Simulation summary

| Compound | Space group | Method | Electron occupation of the 5p subshell per barium atom | DOS-weighted average of E − E_VBM over occupied Ba 5p states [eV] | Electron occupation of the 5d subshell per hafnium atom | DOS-weighted average of E − E_VBM over occupied Hf 5d states [eV] | Electron occupation of the 4d subshell per ruthenium atom | DOS-weighted average of E − E_VBM over occupied Ru 4d states [eV] |
|---|---|---|---|---|---|---|---|---|
| Ba4HfRu3O12 | R-3m | r²SCAN | 5.9 | -12.24 | 1.8 | -4.50 | 5.9 | -3.75 |